Ce-doped tetragonal HfO₂ (P42/nmc) with 12.5% of the cation sites substituted, unstressed, disorder represented by a single Hf₂₈Ce₄O₆₄ quasirandom cell; DFT (LDA) (remark: not checked against measurements; the tetragonal cell is distorted, and is tetragonal only on average); mean optical permittivity: 5.58
amorphous SiO₂ surface with OH at an areal density of 4.1 nm⁻², surface O atom (bonded to Si, and to Si of the adsorbate; 0.4 Å below the adsorbate-free surface's top heavy atom) beside the adsorbed product of the step O-H* + Si(OEt)4 → O-Si(OEt)3* + EtOH, 0.69 nm⁻² coverage; r2SCAN on r2SCAN+rVV10 geometries (remark: one small patch, and a learned potential made the glass; the surface is metastable, as it has a lower form; the product may have lower forms); Bader charge of O (ground state): -1.62 e; Bader charge of O (with the core hole, counting its charge): -0.90 e
B-doped Cu(100) (one substitutional dopant, site 3.6 Å below the surface); rev-vdW-DF2 (remark: this method missed its lab check on pure metals); substitution energy (B taken from gaseous BH3 minus 3/2 H2, Cu returned to solid Cu): 0.73 eV; segregation energy (from the like site 5.4 Å deep, negative if this site is favored): 0.00 eV
gaseous TaC13H31O5 in the saturated vapor over solid Ta2(OiPr)8(OMe)2, crystal of discrete molecules packed in P1̄, 1 f.u. in the primitive cell; r2SCAN+rVV10//rev-vdW-DF2 (remark: the same calculation in rev-vdW-DF2 missed its lab check on differences between like compounds; melting and decomposition are ignored; a very soft mode may overstate the entropy and pressure); mole fraction (at the temperature where the vapor pressure is 1 Torr): 0.90